ordered CdSe0.2Te0.8 in R3m by bond-order (force field) → minimum optical phonon frequency ω_min at the Γ point (imaginary modes negative) 27.72 cm^-1
Zn2SSe in P3m1 by DFT (PBE) → minimum optical phonon frequency ω_min at the Γ point (imaginary modes negative) 62.38 cm^-1, one-third of the trace of the high-frequency dielectric tensor 6.495
CsLiTa2O6 in Fm-3m, pressure: 2.5 GPa by PET-OMat-S (machine-learned potential) → minimum optical phonon frequency ω_min at the Γ point (imaginary modes negative) -202.9 cm^-1
ZnO in F-43m, +1% biaxial strain in the (111) plane by PBEsol+D3(BJ) → minimum optical phonon frequency ω_min at the Γ point (imaginary modes negative) 415.1 cm^-1
hexagonal cadmium selenide, -0.5% [0001] uniaxial strain by DFT (PBE) → minimum optical phonon frequency ω_min at the Γ point (imaginary modes negative) 35.20 cm^-1
Ti3Sn in Pm-3m, +1.5% [001] uniaxial strain by SevenNet-l3i5 (machine-learned potential) → minimum optical phonon frequency ω_min at the Γ point (imaginary modes negative) 95.05 cm^-1
AuBr, sheet by DFT (r2SCAN) → minimum optical phonon frequency ω_min at the Γ point (imaginary modes negative) 35.60 cm^-1
zincblende zinc sulphide, strained +2.4% in shear between [001] and [110] by DFT (PBEsol) → minimum optical phonon frequency ω_min at the Γ point (imaginary modes negative) 276.5 cm^-1, one-third of the trace of the high-frequency dielectric tensor 6.101, directionally averaged long-wavelength refractive index 2.470 [observed: unstrained ZnS (sphalerite, F-43m): electronic permittivity 5.2; unstrained ZnS (zincblende, F-43m): refractive index 2.4 (300 K)]
CuAu-ordered Ga0.5Al0.5As by PET-MAD-S 1.6 (machine-learned potential) → minimum optical phonon frequency ω_min at the Γ point (imaginary modes negative) 91.76 cm^-1
ordered In0.5Ga0.5N in P3m1, -1% equibiaxial strain in (10-10) by PET-OMat-S (machine-learned potential) → minimum optical phonon frequency ω_min at the Γ point (imaginary modes negative) 109.7 cm^-1
WC-type niobium mononitride, -2.4% equibiaxial strain in (0001) by RPBE → minimum optical phonon frequency ω_min at the Γ point (imaginary modes negative) 522.2 cm^-1
KTlI2 in P-3m1 by PET-MAD-S 1.6 (machine-learned potential) → minimum optical phonon frequency ω_min at the Γ point (imaginary modes negative) 37.71 cm^-1